Computed values

monoclinic ordered Si0.5Ge2.5N4 [Pm], +0.8% [010] uniaxial strain by PET-OMAD-S (machine-learned potential) => elastic strain energy 0.918 meV per atom, σ_uniaxial (tensile > 0) 2.998 GPa
marcasite-type OsP2, under uniaxial strain of +2% in the [100] direction, other dimensions fixed by DFT (PBEsol) => elastic strain energy 7.677 meV per atom, σ_uniaxial (tensile > 0) 8.348 GPa
trigonal ordered Cd0.5Zn0.5O [P3m1], shear strain of +4.5% between the [0001] and [1-100] directions by r2SCAN meta-GGA (remark: doubtful: it includes the strain energy of another functional's geometry) => elastic strain energy 1.825 meV per atom
orthorhombic BiPd [Cmc21], +1.6% biaxial (100) strain at constant perpendicular cell length by SevenNet-l3i5 (machine-learned potential) => elastic strain energy 6.147 meV per atom, average in-plane stress (tensile positive) 2.662 GPa
trigonal ordered PbSi0.5Ge1.5 [P3m1], (0001)-plane biaxial strain: +1% by DFT (PBE) (remark: doubtful) => elastic strain energy 1.497 meV per atom
orthorhombic ordered ZnS0.5Se0.5 [Pmn21], (010)-plane biaxial strain: -0.8% by Stillinger-Weber (force field) => elastic strain energy 1.107 meV per atom, average in-plane stress (tensile positive) -1.043 GPa
CuGa2SiN4 [P-6m2], +0.75% biaxial strain in the (0001) plane by MACE-MPA-0 (machine-learned potential) => elastic strain energy 1.621 meV per atom, average in-plane stress (tensile positive) 3.215 GPa
hydrophilite (CaCl2), (100)-plane biaxial strain: +1% by MACE-MPA-0 (machine-learned potential) (remark: doubtful) => elastic strain energy 0.794 meV per atom, average in-plane stress (tensile positive) 0.379 GPa
ordered Hf0.5Ti0.5SSe, isolated sheet, +0.8% in-plane biaxial strain by r2SCAN meta-GGA => elastic strain energy 1.436 meV per atom, avg. in-plane σ2D (tension > 0) 0.752 N/m
orthorhombic CdZn6O7 [Imm2], +2.4% biaxial (010) strain at constant perpendicular cell length by DFT (PBEsol) => elastic strain energy 12.21 meV per atom, average in-plane stress (tensile positive) 6.575 GPa
B1 ScN, +2% [001] uniaxial strain by MACE-MPA-0+D3(BJ) (machine-learned potential) => elastic strain energy 5.114 meV per atom, σ_uniaxial (tensile > 0) 7.054 GPa
rhombohedral AgAl [R-3m], under uniaxial strain of +2.4% in the [0001] direction, other dimensions fixed by SevenNet-0 (machine-learned potential) => elastic strain energy 4.944 meV per atom, σ_uniaxial (tensile > 0) 3.655 GPa
MoSSe, isolated sheet, +2% in-plane biaxial strain by Stillinger-Weber (force field) => elastic strain energy 9.050 meV per atom, avg. in-plane σ2D (tension > 0) 2.304 N/m
rock-salt VC, (001)-plane biaxial strain: -2% by GFN1-xTB (tight binding) => elastic strain energy 8.987 meV per atom, average in-plane stress (tensile positive) -9.782 GPa
Rb3TiF7 [P4/mbm], +1% biaxial strain in the (001) plane by SevenNet-l3i5 (machine-learned potential) => elastic strain energy 0.348 meV per atom, average in-plane stress (tensile positive) 0.290 GPa
orthorhombic LiScSTe [Pmm2], (001)-plane biaxial strain: -2% by revTPSS => elastic strain energy 7.767 meV per atom, average in-plane stress (tensile positive) -2.641 GPa